DFT results

When a Ga atom (bonded to 4 O at 1.81 to 1.90 Å) (the higher in coupling of 2 such) in amorphous In-Ga oxide (In:Ga = 1:5) (defect-free, quenched sample 3) is calculated with r2SCAN with semicore states (remark: such values missed their lab check; a learned potential made the glass; the sign means little, as η is near 1), the quadrupole interaction constant C_Q of the ⁷¹Ga nucleus is -18.7 MHz.
We ran HSE06 on r2SCAN geometries on a Ga atom (bonded to 5 O; 2.29 Å from the defect) at an O vacancy (charge 0; the missing O was bonded to 4 Ga; nearest metals Ga at 2.0 Å, Ga at 2.1 Å, Ga at 2.3 Å, Ga at 2.3 Å and Ga at 3.1 Å) in glassy Ga2O3 (remark: such values missed their lab check; a learned potential made the glass) and found that its quadrupole interaction constant C_Q of the ⁷¹Ga nucleus is -20.2 MHz.